## gaseous ZrI3, name: zirconium triiodide
CCSD(T)//ωB97X-D3(BJ) results
remark: not checked against measurements
adiabatic ionization potential: 7.38 eV

## zinc-blende SiGe, F–vacancy defect pair (Fᵢ–V_Si), ordered compound, not a random alloy, M_tot(q = +1) = 0 μB, M_tot(q = 0) = 1 μB
HISS results
remark: the same atoms are lower as another defect; one vibration describes it poorly; from an extrapolated curve; such barriers missed their lab check, and real ones can be far lower
classical electron-capture energy barrier from the crossing of the configuration-coordinate curves, initial charge +1: 0.74 eV

## a-HfO₂ slab with 6.7 surface OH per nm², (benzene)(1,3-cyclohexadiene)ruthenium adsorbed, 1.19 nm² supercell, gas pressure 10 Pa
transition-state theory on ωB97M-V//r²SCAN+rVV10 results
remark: not checked against measurements; one patch of a glass that a learned potential made
log10 θ_mol,eq (fractional, non-reactive) at 250 °C: -1.2

## amorphous In-Zn oxide (In:Zn = 1:5), O atom (bonded to 2 In and 1 Zn; 3.09 Å from the defect) at an O vacancy (charge 0; the missing O was bonded to 3 In and 2 Zn; nearest metals In at 1.5 Å, Zn at 2.2 Å, Zn at 2.3 Å, In at 2.6 Å and In at 2.6 Å)
HSE06 on r²SCAN geometries results
remark: such values missed their lab check; a learned potential made the glass; the sign means little, as η is near 1
¹⁷O quadrupolar coupling constant C_Q: 5.13 MHz

## N_O in amorphous In-Ga-Zn-O (In:Ga:Zn = 1:1:4), O site originally coordinated by two Ga at 1.85 and 1.85 Å and one Zn at 1.92 Å
hybrid DFT (HSE06) results
remark: a learned potential made the glass; not checked against measurements, and a related check on crystals missed; the RPA puts such levels lower in energy; one site in one model
charge-state transition level (-1/+1) under the CBM: 0.93 eV

## electron attachment to an isolated ZrO(OH)₂ molecule with dissociation into neutral ZrO(OH) and the OH⁻ anion
ωB97M-V//ωB97X-D3(BJ) results
remark: not checked against measurements
thermochemical reaction threshold ΔE(0 K): 3.61 eV

## amorphous InGaZnO4 of low density (5.24 g/cm³), O atom (bonded to 2 Ga and 1 Zn; 3.67 Å from the defect) at interstitial H (charge +1; as a hydroxyl; nearest metals In at 2.6 Å, Zn at 2.6 Å, Ga at 2.7 Å, In at 2.8 Å and Zn at 2.8 Å)
DFT (r2SCAN) results
remark: not checked against measurements; a learned potential made the glass; without the cell's charged background, about 0.2 eV higher per unit of positive charge; with the core hole its sign may differ
O 1s binding energy shift in the initial-state approximation, relative to the O mean in the pristine film: -0.46 eV
O 1s BE shift (initial state only, same atom, defective minus pristine): 0.15 eV

## AlN (aluminium nitride), substitutional Cd on the Al site
DFT (r2SCAN) results
unpaired-electron count n_unp at a net charge of 0: 1
unpaired-electron count n_unp at a net charge of -1: 0.0